[r2SCAN meta-GGA] LuIrAl in P-62m, -3.6% biaxial strain in the (0001) plane: lattice parameter along the a axis = 6.677 angstrom, cell length c = 4.195 angstrom, calculated density = 12.12 g/cm^3, mean nearest-neighbor separation = 2.664 angstrom, minimum distance from Ir to its nearest neighbors = 2.606 angstrom, distance from Ir to its farthest first-shell neighbor = 2.904 angstrom